Calculated properties

Ga2PBi in I-42d
functional: PBEsol+D3(BJ)
remark: doubtful: the gap is so narrow that the bands may be crossed or inverted
calculated energy band gap: 0.0 eV

TaCoGe in P4/nmm, uniaxial strain ∥ [001]: +1.5%, transverse dimensions constant
functional: HISS
DOS within ~0.2 eV of EF: 0.269 states/eV per atom
strain-induced change in total energy: 4.353 meV atom⁻¹
uniaxial normal stress (compression negative): 6.553 GPa